Simulation summary

Formula; Symmetry; Theory; Result; measured
SrGa2(P2O7)2; P-1; HSE06; "computed minimum direct band gap 6.79 eV; computed band gap including spin-orbit coupling 6.72 eV"; -
PbMn(SO4)2; P43212, No. 96; HSE06; "computed minimum direct band gap 5.65 eV; computed band gap including spin-orbit coupling 4.92 eV"; -
KVOBr4; C2, No. 5; HSE06; "computed minimum direct band gap 1.95 eV; computed band gap including spin-orbit coupling 1.86 eV"; -
Bi2AsS2; C2/m; HSE06; "computed minimum direct band gap 0.68 eV; computed band gap including spin-orbit coupling 0.12 eV; computed minimum vertical band gap in the presence of SOC 0.12 eV"; -
SrPb2HgF8; Pmmm, No. 47; HSE06; "computed minimum direct band gap 3.98 eV; computed band gap including spin-orbit coupling 3.88 eV; computed minimum vertical band gap in the presence of SOC 3.90 eV"; -
Na2LaScTe4; P2/m, No. 10; HSE06; "computed minimum direct band gap 1.68 eV; computed band gap including spin-orbit coupling 1.39 eV; computed minimum vertical band gap in the presence of SOC 1.39 eV"; -
CsKAu2; Amm2, No. 38; HSE06; "computed minimum direct band gap 0.28 eV; computed band gap including spin-orbit coupling 0.11 eV; computed minimum vertical band gap in the presence of SOC 0.19 eV"; -
KFeIrO6; C2, No. 5; HSE06; computed minimum direct band gap 1.77 eV; -
Li3Lu(BO3)2; P21/c, No. 14; HSE06; "computed minimum direct band gap 6.88 eV; computed band gap including spin-orbit coupling 6.53 eV"; -
CuP4S3Br; P-1, No. 2; HSE06; "computed minimum direct band gap 3.11 eV; computed band gap including spin-orbit coupling 2.92 eV"; -
AgC2O2; P21/c, No. 14; HSE06; "computed minimum direct band gap 2.86 eV; computed band gap including spin-orbit coupling 2.77 eV"; -
Tl2Mg2US6; C2/m, No. 12; HSE06; "computed minimum direct band gap 2.13 eV; computed band gap including spin-orbit coupling 1.97 eV; computed minimum vertical band gap in the presence of SOC 1.97 eV"; -
cubic CsK2Sb; -; HSE06; "computed minimum direct band gap 1.77 eV; computed band gap including spin-orbit coupling 1.60 eV; computed minimum vertical band gap in the presence of SOC 1.60 eV"; band gap 1.0 eV (cubic, AlCu2Mn type, p-type), band gap 1.0 eV
KGdMgS3; P21/m, No. 11; HSE06; computed minimum direct band gap 3.74 eV; -
C15H11BrF3NO2S; P21, No. 4; r2SCAN+rVV10; computed minimum direct band gap 3.86 eV; -
Na2PHS4; Pmn21, No. 31; HSE06; "computed minimum direct band gap 3.74 eV; computed band gap including spin-orbit coupling 3.30 eV"; -